First-principles data

fluorinated bixbyite In₂O₃(111) with 3.4 F/nm², ligand transfer F* + In(CH3)3 → CH3* + InF(CH3)2, which hands CH3 to a top In atom (originally bonded to 3 O and 3 F), simulation cell with a 1.78 nm² cross-section parallel to the surface
functional: r²SCAN+rVV10
length of the C–In bond formed in the reaction, in the product geometry: 2.20 angstrom